* chalcopyrite AgInTe₂: r²SCAN heat of formation -0.38 eV per atom; vs experiment: formation enthalpy -123 kJ/mol
* monoclinic ZnGeAsP (space group P2): HSE heat of formation -0.24 eV per atom